an O vacancy near the interface of amorphous ZrO2 on amorphous Al2O3, 4.1 Å into the amorphous ZrO2 from interface 2, at a site bonded to 3 Zr / TASK (remark: one site in one model; a metastable level in HSE06; not converged with the cell's size; a lower structure may be missing; the same calculation in HSE06 missed its lab check) / E$_t$ − E$_v$ (+2/+1), a-ZrO$_2$ 3.56 eV